Simulation summary

According to r2SCAN+rVV10, the band of the bend of GeH bonded to Ge and two Si (mixed with the wag of AsH2 bonded to Ge; 2 modes per cell) at the reacting site after the step AsH3(g) → AsH2* + H* (at two bonded surface atoms (bare Ge and bare Ge)) on H-terminated Si(110) (apart from the reaction site) (cell area 1.3 nm²) (remark: the product may have lower forms) has a relative weight of the specified vibration in the band of 75 %. At the r²SCAN level, an O atom (bonded to 3 Ga; 2.68 Å from the defect) at two interstitial H from a split H2 (charge 0; as one H on metal and a hydroxyl; the metals nearest to either H are Zn at 1.7 Å, Zn at 1.7 Å, Zn at 2.3 Å, Ga at 2.4 Å and Ga at 2.6 Å) in reduced-density amorphous InGaZnO4 (ρ = 5.53 g cm⁻³) (remark: such values missed their lab check; a learned potential made the glass) shows a ¹⁷O NMR quadrupolar coupling parameter C_Q of 4.33 MHz and a quadrupolar asymmetry parameter η_Q of 0.63. According to harmonic transition-state theory on r2SCAN+rVV10//rev-vdW-DF2, splitting of chemisorbed Ni(CH2CHCH2) into a nickel adatom and adsorbed CH2CHCH2 on Ni(111) (remark: the same calculation in rev-vdW-DF2 missed its lab check on barriers) has a log10 of the forward rate constant in s⁻¹ at 200 °C of 8.9, a log10 of the forward rate constant in s⁻¹ at 300 °C of 9.4, a log10 of the forward rate constant in s⁻¹ at 400 °C of 9.7 and a log10 of the site-normalized backward rate constant in s⁻¹ at unit coverages, 300 °C of 9.2. At the HISS level, an O vacancy with added H near the Al2O3/GaN(0001) interface (a-Al2O3/GaN(0001) Ga-face, interface 1, 2.7 Å into the a-Al2O3) (remark: one site in one model; the passivant doesn't stay bonded at the defect; includes a wider rearrangement of the stack; its depth differs with its charge; the same calculation in HSE06 missed its lab check) shows a thermodynamic charge-state transition energy (+3/+1) from the valence band top of GaN of 2.60 eV. At the B3LYP-D4/C-PCM with no outer waters level, aqueous-phase [In(H3SiO4)2(H2O)5]+ (pentagonal bipyramidal, singlet, ligand bound by 2 O, protonated at O ×6; ligand, in any protonation state: silicate) shows a highest normal-mode frequency (harmonic) of 3827 cm-1. At the r2SCAN+rVV10 level, the etch step (*N)2SiF2 + HF(g) + H2O(g) → (*N)SiF3 + *NH + H2O(g) (HF breaking the Si-N back bond, with H2O as the proton's relay; once the site has reacted with 1 HF) on β-phase Si3N4 (10-10) surface functionalized with NH2 at 4.5 groups/nm² and NH at 4.5 groups/nm² (1.32 nm² surface cell) (remark: not checked against measurements; other bonds change too) shows an E(separated products) − E(separated reactants) at the best site found of -1.26 eV. According to HSE06 on r2SCAN+rVV10 geometries, Hf0.5Zr0.5O2 (polar orthorhombic Pca2₁) doped with Sr on 3.12% of the cation sublattice and charge-balanced by vacancies on 1.56% of O sites ((001) film with ε_xx = ε_yy = +2% in the film plane, one Zr16Hf15SrO63 SQS supercell, homogeneous reversal via space group Pbcm, O atoms traversing the cation planes) (remark: not checked against measurements) has a ferroelectric switching barrier of 186.4 meV per formula unit. According to r2SCAN+rVV10//rev-vdW-DF2, the reaction 3 MoO2Br2(g) + 8 NH3(g) → MoN(s) + 2 MoOBr3(g) + 8 H2(g) + 7/2 N2(g) + 4 H2O(g) (remark: this method missed its lab check, putting depositions too far uphill) has a reaction energy (electronic) of 6.64 eV, a ΔG at 200 °C with each gas at 1 bar of 1.10 eV, a ΔG at 300 °C with each gas at 1 bar of 0.30 eV and a ΔG at 400 °C with each gas at 1 bar of -0.52 eV. At the r²SCAN level, an O atom (bonded to 1 Ga and 3 Zn; 2.79 Å from the defect) at an O vacancy holding one H (charge -1; as H on metal; the missing O was bonded to 2 Ga and 1 Zn; nearest metals Ga at 1.4 Å, Ga at 1.6 Å, Zn at 1.7 Å, Zn at 3.2 Å and Zn at 3.3 Å) in amorphous Ga-Zn oxide (Ga:Zn = 1:5) (remark: such values missed their lab check; a learned potential made the glass; it may ionize in a larger cell; metals trap two of the electrons, and in HSE06 such forms are almost never as stable as charge +1) shows a ¹⁷O NMR quadrupolar coupling parameter C_Q of 3.06 MHz and a quadrupolar asymmetry parameter η_Q of 0.39. According to r²SCAN, one Ar atom captured by the Al monovacancy in RhAl in Pm-3m (Ar coordination: 8 Rh + 6 Al) (remark: rough, from a coarse k-mesh) has an Ω_rel of 10.4 Å³. According to r²SCAN, a near-interface Se–H complex (Se on the Si site) in SiO2/Si(001) (3.7 Å from interface 1 on the Si side) (remark: one site in one model; not checked against measurements) has an energy released on binding a free H atom, with the defect in charge state +1 both before and after of 2.67 eV, an energy released on binding a free H atom, with the defect in charge state 0 both before and after of 2.45 eV, an E_b vs. free H atom (E_F = E_V of Si, positive if bound) of 2.64 eV, a H detachment energy to a free atom (electron chemical potential at Si midgap, positive if bound) of 2.67 eV and an E_bind (isolated H atom reference, E_F = E_CBM(Si), > 0 if bound) of 2.56 eV. At the LAK on r2SCAN geometries level, an In atom (bonded to 6 O at 2.10 to 2.53 Å) in non-crystalline In–Ga–Zn oxide with [In]:[Ga]:[Zn] = 2:1:3 (pristine, quenched model 7) (remark: such values missed their lab check, which had only other elements; a learned potential made the glass) shows a C_Q(¹¹⁵In) of 164 MHz. According to DD-RSH-CAM, the point defect Rh_Zr in ordered Hf0.5Zr0.5O2 in Cmmm has a PL FWHM (300 K, electron capture, initial charge 0) of 0.69 eV. At the PW6B95-D3(BJ)//ωB97X-D3(BJ) level, the product complex (PC) for the ligand exchange In(C2H5)Cl2(g) + Zn(C2H5)2(g) → In(C2H5)2Cl(g) + Zn(C2H5)Cl(g) (spin singlet) (remark: not checked against measurements) shows a relative enthalpy at 298 K (vs. separated reactants) of -146.6 kJ mol⁻¹. At the HSE06 on r2SCAN geometries level, a Ga atom (bonded to 5 O; 3.90 Å from the defect) at interstitial H (charge +1; as a hydroxyl; nearest metals Ga at 2.5 Å, In at 2.6 Å, Ga at 2.7 Å, In at 2.9 Å and Ga at 2.9 Å) in amorphous In-Ga-Zn oxide (In:Ga:Zn = 2:3:1) (remark: such values missed their lab check; a learned potential made the glass) shows a ⁷¹Ga C_Q of -10.3 MHz. At the r2SCAN with semicore states level, an O atom (bonded to 1 Ga and 2 Zn at 1.83 to 1.94 Å) in non-crystalline Ga-Zn oxide of metal composition Ga:Zn = 1:2 (pristine, quenched model 6) (remark: such values missed their lab check; a learned potential made the glass) shows a ¹⁷O NMR quadrupolar coupling parameter C_Q of 4.54 MHz. According to PBEsol, an isolated Co adatom on Ru(0001) whose top layer contains Cr at a fraction of 1/4 (remark: the added element's arrangement is assumed) has a shortest distance to an Cr atom at the most stable adsorption site of 2.16 Å, an adsorption height at the most stable site, measured from the clean surface's topmost atom of 1.56 Å, a Bader charge at the preferred adsorption site of -0.04 e and an adatom local spin magnetic moment, magnitude, by Hirshfeld analysis at the energetically most favourable site of 1.51 μB. According to G0W0@ωB97X-D3(BJ)//ωB97X-D3(BJ), gaseous InH(NEt2) (name: (diethylamido)hydridoindium) (remark: not checked against measurements) has a binding energy of occupied level 13, counted from the highest, with levels of like energy grouped of 15.8 eV, a binding energy of occupied level 14, counted from the highest, with levels of like energy grouped of 18.8 eV, a binding energy of occupied level 15, counted from the highest, with levels of like energy grouped of 20.4 eV, a binding energy of occupied level 16, counted from the highest, with levels of like energy grouped of 22.6 eV, a binding energy of occupied level 17, counted from the highest, with levels of like energy grouped of 24.1 eV and a binding energy of occupied level 18, counted from the highest, with levels of like energy grouped of 24.2 eV. At the r2SCAN on HSE06 geometries level, the (Ge_La–Y_La) defect complex in hexagonal La2O3 (charge 0, spin 1/2, about Cs symmetry, nucleus: Y with 7 O at 2.24 to 2.55 Å, part of the defect, 3.41 Å from the atom with the most spin) (remark: this charge is never the stable one) shows a net unpaired spin inside the atomic Voronoi polyhedron of 0.004 electrons. According to r²SCAN, the (Si_Hf–Ti_Hf) defect complex in monoclinic HfO2 (charge 0, atom: Ti with 6 O at 1.83 to 2.28 Å, part of the defect) has a Ti Bader charge q (ground state) of 2.29 e. According to G0W0@ωB97X-D3(BJ)//ωB97X-D3(BJ), gaseous Mo(CO)2(PMe3) (name: dicarbonyl(trimethylphosphine)molybdenum) (remark: not checked against measurements) has a binding energy of occupied level 1, counted from the highest, with levels of like energy grouped of 6.8 eV, a binding energy of occupied level 2, counted from the highest, with levels of like energy grouped of 7.2 eV, a binding energy of occupied level 3, counted from the highest, with levels of like energy grouped of 10.1 eV, a binding energy of occupied level 4, counted from the highest, with levels of like energy grouped of 12.0 eV, a binding energy of occupied level 5, counted from the highest, with levels of like energy grouped of 13.0 eV and a binding energy of occupied level 6, counted from the highest, with levels of like energy grouped of 13.4 eV. At the LAK on r2SCAN geometries level, a Zn atom (bonded to 4 O and 1 H; to 4 O without the defect; 1.81 Å from the defect) at interstitial H (charge -1; as H on metal; nearest metals Zn at 1.6 Å, Zn at 1.8 Å, Zn at 2.2 Å, Zn at 3.3 Å and Zn at 3.3 Å) in non-crystalline In-Zn oxide of metal composition In:Zn = 1:5 (remark: such values missed their lab check; a learned potential made the glass; usually not the lowest form at this charge; includes a lasting rearrangement of the glass) shows a ⁶⁷Zn C_Q of 19.5 MHz. According to r2SCAN with semicore states, an O atom (bonded to 1 In and 2 Ga at 1.86 to 2.09 Å) (the higher in coupling of 2 such) in non-crystalline In-Ga oxide of metal composition In:Ga = 1:2 (pristine, quenched model 8) (remark: such values missed their lab check; a learned potential made the glass) has a ¹⁷O NMR quadrupolar coupling parameter C_Q of 4.83 MHz. According to r2SCAN+rVV10, magnesium and molybdenum co-doped o-HfO2 (Pbcn), dopant contents 3.12% Mg and 3.12% Mo of cation sites (stress-free, Hf30MgMoO64 SQS supercell, one configuration) (remark: not checked against measurements) has a relative energy with respect to the ferroelectric Pca2_1 phase of 49.2 meV per formula unit. At the LAK on r2SCAN geometries level, substitutionally In-doped MgZnO2 (Pmc21, 6.25% of Zn sites, 1.3×10²¹ cm⁻³) (chemically ordered alloy, periodic neutral impurities, r2SCAN lattice of the undoped host, spin-orbit coupling neglected) (remark: not checked against measurements) shows a ratio of doped to pristine band group velocity at the Fermi level, with supercell folding corrected for of 0.97, a retained spectral weight (unfolded band, Fermi surface) of 80 %, an In-derived fraction of the band at the Fermi level E_F of 19 % and a projection of the pristine host band onto the atom the dopant replaces, at the Fermi surface of 2.0 %. At the r²SCAN level, an In atom (with a share of the trapped electrons; neighbours O at 2.08, 2.14 and 2.17 Å; nearest metal In at 2.93 Å; 5.39 Å from the defect) at interstitial H (charge -1; as a hydroxyl; nearest metals Ga at 2.5 Å, In at 2.6 Å, In at 2.6 Å, Ga at 2.6 Å and In at 3.1 Å) in amorphous In-Ga-Zn oxide (In:Ga:Zn = 3:1:1) (remark: a learned potential made the glass; metals trap two of the electrons, and in HSE06 such forms are almost never as stable as charge +1) shows a change in atomic-sphere s occupancy Δn_s (same atom, with the defect minus without) of 0.21. According to r²SCAN, the (B_Ga–In_Ga) defect complex in α-GaN (charge +1, C1 symmetry, local vibrational mode: the 6th highest of 9, mostly of atoms other than the defect's B, in a phonon gap) (remark: its lab check passed, but had no case like this) has a harmonic vibrational wavenumber of 485 cm-1 and a harmonic LVM frequency for ¹⁵N instead of ¹⁴N at one nitrogen located 1.51 Å from the defect boron of 477 cm-1. According to HSE06, a vanadium atom occupying a Ga lattice site in ordered Ga0.125Al0.875N in Cm (ordered alloy, chemical potentials referenced to the elemental phases) (remark: a hybrid suits this metal reservoir poorly; not checked against measurements) has a formation energy for E_F in the middle of the band gap of -0.58 eV, a favoured charge state with the Fermi energy at the middle of the band gap of 0.00 e, a formation energy at the VBM for charge state +2 of -4.10 eV, a formation energy at the VBM for charge state +1 of -2.83 eV, a formation energy at the VBM for charge state 0 of -0.58 eV and a formation energy at the VBM for charge state -1 of 4.05 eV. At the PBEsol on HSE06 geometries level, Ga on Al's site next to Zn on Al's site in wurtzite AlN in P63mc (charge 0, spin 1/2, about Cs symmetry, nucleus: N with 2 Al at 1.85 Å, 1 Ga at 1.95 Å and 1 Zn at 1.96 Å, 3.23 Å from the atom with the most spin) shows an a_iso(¹⁴N) of 2.70 MHz, a nitrogen-14 anisotropic hyperfine parameter (A∥ − a)/2 of 4.26 MHz, a C_Q(¹⁴N) of 1.59 MHz and a net unpaired spin inside the atomic Voronoi polyhedron of 0.085 electrons. At the optB86b-vdW on r2SCAN geometries level, tantalum impurity atoms dissolved in TiSi2 in Cmcm (chemical potentials bounded by the elemental phases or spontaneous vacancy formation, competing compounds not considered) (remark: not checked against measurements) shows an equilibrium interstitial diffusion activation energy Q in the Ti-rich limit, measured from its lowest-energy site of 6.14 eV and an equilibrium interstitial diffusion activation energy Q in the Si-rich limit, measured from its lowest-energy site of 7.45 eV. According to rev-vdW-DF2//r2SCAN+rVV10, the reaction NH3 → NH2* + H* (dissociative adsorption) on bare MgO film surface, (100) orientation (1.41 nm² surface cell) (remark: r2SCAN+rVV10 missed its lab check on barriers; the products lie above the transition state; the saddle covers only part of the step; the saddle may be that of another motion) has an E_act, measured from the start of the reaction coordinate of 0.00 eV and a transition-state energy relative to the separated reactants of -0.22 eV. According to rev-vdW-DF2, an ordered monolayer of the carboxylic acid C12H24O3 (R-COOH → RCOO* + H*, R = 11-hydroxyundecyl, H* on a surface anion) on adsorbate-free rutile-type TiO2(110) (grafting density 2.61 molecules/nm², 1 per simulation cell) (remark: this kind of calculation missed its lab check; sensitive to the slab's thickness) has a molecular layer thickness, taken as the vertical distance from the uncoated surface's top atom to the layer's top atom, H not counted of 8.7 Å.